gaseous SeO3, name: selenium trioxide by binary-encounter-Bethe (BEB) theory on Hartree-Fock orbitals with an ωB97M-V threshold (remark: not checked against measurements) => maximum total electron-impact ionization cross section 6.65 Å², electron energy at the peak of the ionisation cross section 97 eV
gaseous AlEtCl2, name: dichloro(ethyl)aluminium by binary-encounter-Bethe (BEB) theory on Hartree-Fock orbitals with an ωB97M-V threshold (remark: not checked against measurements) => maximum total electron-impact ionization cross section 14.1 Å², electron energy at the peak of the ionisation cross section 70 eV
gaseous TiCl3(OiPr), name: trichloro(isopropoxo)titanium by binary-encounter-Bethe (BEB) theory on Hartree-Fock orbitals with an ωB97M-V threshold (remark: not checked against measurements; Hartree-Fock's electronic state may differ from DFT's) => maximum total electron-impact ionization cross section 20.4 Å², electron energy at the peak of the ionisation cross section 78 eV
gaseous Se2, name: diselenium by binary-encounter-Bethe (BEB) theory on Hartree-Fock orbitals with an ωB97M-V threshold (remark: not checked against measurements) => maximum total electron-impact ionization cross section 8.63 Å², electron energy at the peak of the ionisation cross section 54 eV
gaseous SiMe(OMe), name: methoxo(methyl)silicon by binary-encounter-Bethe (BEB) theory on Hartree-Fock orbitals with an ωB97M-V threshold (remark: not checked against measurements) => maximum total electron-impact ionization cross section 10.6 Å², electron energy at the peak of the ionisation cross section 72 eV
gaseous MoCl3(PMe3), name: trichloro(trimethylphosphine)molybdenum by binary-encounter-Bethe (BEB) theory on Hartree-Fock orbitals with an ωB97M-V threshold (remark: not checked against measurements; Hartree-Fock's electronic state may differ from DFT's; a ground state's spin is unsure) => maximum total electron-impact ionization cross section 25.4 Å², electron energy at the peak of the ionisation cross section 72 eV
gaseous Cu(nacnac)(NH3), name: ammine(N,N'-dimethyl-2,4-pentanediiminato)copper by binary-encounter-Bethe (BEB) theory on Hartree-Fock orbitals with an ωB97M-V threshold (remark: not checked against measurements; Hartree-Fock's electronic state may differ from DFT's) => maximum total electron-impact ionization cross section 27.6 Å², electron energy at the peak of the ionisation cross section 83 eV
gaseous TiPhCl3, name: trichloro(phenyl)titanium by binary-encounter-Bethe (BEB) theory on Hartree-Fock orbitals with an ωB97M-V threshold (remark: not checked against measurements; Hartree-Fock's electronic state may differ from DFT's) => maximum total electron-impact ionization cross section 23.7 Å², electron energy at the peak of the ionisation cross section 74 eV
gaseous Si(allyl)H3, name: (allyl)silane by binary-encounter-Bethe (BEB) theory on Hartree-Fock orbitals with an ωB97M-V threshold (remark: not checked against measurements) => maximum total electron-impact ionization cross section 11.5 Å², electron energy at the peak of the ionisation cross section 70 eV
gaseous SiF3Cl, name: chlorotrifluorosilane by binary-encounter-Bethe (BEB) theory on Hartree-Fock orbitals with an ωB97M-V threshold => maximum total electron-impact ionization cross section 7.43 Å²
gaseous AlMe2(OiPr), name: isopropoxodimethylaluminium (DMAI) by binary-encounter-Bethe (BEB) theory on Hartree-Fock orbitals with an ωB97M-V threshold (remark: not checked against measurements) => maximum total electron-impact ionization cross section 18.1 Å², electron energy at the peak of the ionisation cross section 75 eV
gaseous Co(CO)3, name: tricarbonylcobalt by binary-encounter-Bethe (BEB) theory on Hartree-Fock orbitals with an ωB97M-V threshold (remark: not checked against measurements; Hartree-Fock's electronic state may differ from DFT's) => maximum total electron-impact ionization cross section 10.3 Å², electron energy at the peak of the ionisation cross section 104 eV
gaseous Fe(CO)2(NO), name: dicarbonyl(nitrosyl)iron by binary-encounter-Bethe (BEB) theory on Hartree-Fock orbitals with an ωB97M-V threshold (remark: not checked against measurements; its ionization threshold is unsure; Hartree-Fock's electronic state may differ from DFT's; spin-contaminated) => maximum total electron-impact ionization cross section 10.4 Å², electron energy at the peak of the ionisation cross section 102 eV
gaseous Si(vinyl)F2, name: difluoro(vinyl)silicon by binary-encounter-Bethe (BEB) theory on Hartree-Fock orbitals with an ωB97M-V threshold (remark: not checked against measurements) => maximum total electron-impact ionization cross section 8.79 Å², electron energy at the peak of the ionisation cross section 87 eV
gaseous Mo(C6H6), name: (benzene)molybdenum by binary-encounter-Bethe (BEB) theory on Hartree-Fock orbitals with an ωB97M-V threshold (remark: not checked against measurements; Hartree-Fock's electronic state may differ from DFT's) => maximum total electron-impact ionization cross section 22.5 Å², electron energy at the peak of the ionisation cross section 64 eV
gaseous Zr(vinyl)Cl3, name: trichloro(vinyl)zirconium by binary-encounter-Bethe (BEB) theory on Hartree-Fock orbitals with an ωB97M-V threshold (remark: not checked against measurements; Hartree-Fock's electronic state may differ from DFT's) => maximum total electron-impact ionization cross section 17.2 Å², electron energy at the peak of the ionisation cross section 73 eV